First-principles data

When a (001)-oriented surface of Zr6Ge2Si9P in P-1 is calculated with RPBE (remark: on (001), next to P, Si and Zr), the DFT-RPBE energy of side-by-side H2 dissociation products is -0.45 eV.
We ran RPBE on the (0001) surface of Ni15Zn12Al2As2 in R-3m (remark: on (0001), next to As and Ni) and found that its DFT-RPBE energy of side-by-side H2 dissociation products is 0.98 eV.
We ran RPBE on a (110)-oriented surface of Rh-Cu-Ga compound RhCuGa2 in Cmme (remark: on (110), next to Cu and Rh) and found that its DFT-RPBE energy of side-by-side H2 dissociation products is 0.05 eV.